First-principles data

r2SCAN+rVV10 gives β-plumbous oxide (space group Pbcm) a mass density of 9.64 g/cm^3, a formation energy ΔEcp relative to the most competing phases of -193 meV/atom and an E_coh per atom of 4.24 eV/atom. Measurements on it find a density of 9.64 g/cm³ (yellow, orthorhombic (massicot), 303 K, X-ray) and a cohesive energy of 3.4134 eV per atom (yellow, 0 K).

r2SCAN+rVV10 predicts that cubic PtRa2 (space group Fm-3m) has a mass density of 8.93 g/cm^3, a formation energy ΔEcp relative to the most competing phases of 59 meV/atom, an E_coh per atom of 3.69 eV/atom and a D(EF) of 0.49 per eV per atom.

r2SCAN meta-GGA predicts that monoclinic Cu3Se2Tl (space group C2/m) has a mass density of 7.78 g/cm^3, a formation energy ΔEcp relative to the most competing phases of 20 meV/atom and an E_coh per atom of 3.38 eV/atom.

r2SCAN meta-GGA predicts that zabuyelite (dilithium carbonate) (space group C2/c) has a mass density of 2.12 g/cm^3, a formation energy ΔEcp relative to the most competing phases of -230 meV/atom and an E_coh per atom of 5.24 eV/atom. In experiments on it, the density is 2.11 g/cm³ (monoclinic, 298 K).

r2SCAN meta-GGA gives antiperovskite lithium oxide bromide a mass density of 3.14 g/cm^3, a formation energy ΔEcp relative to the most competing phases of 40 meV/atom and an E_coh per atom of 3.63 eV/atom.

r2SCAN+rVV10 predicts that tetragonal Ac2La3Ni6Si6 (space group I4/mmm) (nonmagnetic calculation) has a mass density of 6.97 g/cm^3, an E_coh per atom of 5.33 eV/atom and a D(EF) of 0.756 per eV per atom.

r2SCAN meta-GGA predicts that Li3MgH5 (space group P4/mbm) has a mass density of 0.93 g/cm^3, a formation energy ΔEcp relative to the most competing phases of 105 meV/atom and an E_coh per atom of 2.31 eV/atom.

r2SCAN meta-GGA predicts that wolframite indium orthotantalate has a mass density of 8.23 g/cm^3, a formation energy ΔEcp relative to the most competing phases of -58 meV/atom and an E_coh per atom of 6.25 eV/atom.

r2SCAN meta-GGA predicts that trigonal Ge3In2O18Te3 (space group P321) has a mass density of 6.03 g/cm^3, a formation energy ΔEcp relative to the most competing phases of 43 meV/atom and an E_coh per atom of 4.28 eV/atom.

r2SCAN meta-GGA gives C15b LaMgNi4 a mass density of 7.48 g/cm^3, a formation energy ΔEcp relative to the most competing phases of -12 meV/atom, an E_coh per atom of 4.27 eV/atom and a D(EF) of 0.63 per eV per atom.

r2SCAN meta-GGA predicts that monoclinic Pt3Zn (space group P2/m) has a mass density of 18.28 g/cm^3, a formation energy ΔEcp relative to the most competing phases of 23 meV/atom, an E_coh per atom of 4.97 eV/atom and a D(EF) of 0.67 per eV per atom.

r2SCAN+rVV10 gives Hf2RhAl3 (space group R-3m) a mass density of 9.06 g/cm^3, a formation energy ΔEcp relative to the most competing phases of -16 meV/atom, an E_coh per atom of 5.81 eV/atom and a D(EF) of 0.62 per eV per atom.

r2SCAN meta-GGA gives cubic GaRhSc2 (space group Fm-3m) a mass density of 6.17 g/cm^3, a formation energy ΔEcp relative to the most competing phases of 61 meV/atom, an E_coh per atom of 4.90 eV/atom and a D(EF) of 0.50 per eV per atom.

r2SCAN meta-GGA gives NiPdAs (space group P-62m) a mass density of 9.64 g/cm^3, a formation energy ΔEcp relative to the most competing phases of 27 meV/atom, an E_coh per atom of 4.18 eV/atom and a D(EF) of 0.62 per eV per atom. When NiPdAs (majakite) is measured, the density is 10.5 g/cm³ (calculated from cell, X-ray).

r2SCAN meta-GGA gives Nb2In2C (space group P-3m1) a mass density of 8.10 g/cm^3, a formation energy ΔEcp relative to the most competing phases of 112 meV/atom, an E_coh per atom of 5.36 eV/atom and a D(EF) of 0.72 per eV per atom.

r2SCAN+rVV10 predicts that trigonal BiCaHgO3 (space group P-3m1) has a mass density of 7.97 g/cm^3, a formation energy ΔEcp relative to the most competing phases of 161 meV/atom and an E_coh per atom of 3.95 eV/atom.